{"compound": "Co3Se2S2", "space_group": "No. 12", "method": "HSE06", "theoretical band gap [eV]": 0.65}
{"compound": "K2ZnSnO4", "space_group": "I-4", "method": "r2SCAN", "hole mass (in the ab plane) [m_e]": 2.9, "hole mass (along c) [m_e]": 1.2}